Computed values

## WMoN2 (P3m1), -2% biaxial strain in the (0001) plane
GGA-PBE results
DOS near E_F (about ±0.2 eV): 0.351 states/eV per atom
energy relative to the unstrained structure: 19.86 meV/atom
mean biaxial stress (tension positive): -15.93 GPa

## PbTi2SnO6 (P4/mmm)
MACE-MPA-0 (machine-learned potential) results
VRH shear modulus G: 86.24 GPa
E_VRH: 223.3 GPa
c11: 292.2 GPa
c12: 125.5 GPa
c13: 126.0 GPa
c33: 293.0 GPa